DFT results

| Formula | Symmetry | Method | Mean lattice thermal conductivity at 300 K [W/(m K)] | Mean lattice thermal conductivity at 300 K with a single isotope of each element [W/(m K)] |
|---|---|---|---|---|
| In2AlP3 | Imm2 | PET-OMAD-S (machine-learned potential) | 28.28 | 28.38 |